Formula & Space group & Theory & Energy of formation [eV/atom] \\
\hline
lanthanum ruthenium germanide LaRuGe₂ & No. 11 & r2SCAN meta-GGA & -0.75 \\
MgFe₄P₄O₁₆ & No. 6 & r²SCAN+U & -2.27 \\
Mg-Pd-Cu compound Mg₂PdCu & No. 123 & r2SCAN meta-GGA & -0.39 \\
strontium calcium fluoride SrCaF₄ & No. 141 & r2SCAN meta-GGA & -4.23 \\
Ba2TiTaS6 & R-3m & r2SCAN meta-GGA & -1.85 \\
Rb2ScU2S6 & C2/m & r²SCAN+rVV10 & -1.87 \\
francium lanthanum indium bromide Fr₂LaInBr₆ & No. 225 & r²SCAN+rVV10 & -1.83 \\
sodium lithium tin selenide NaLiSnSe₂ & No. 12 & r²SCAN+rVV10 & -0.94 \\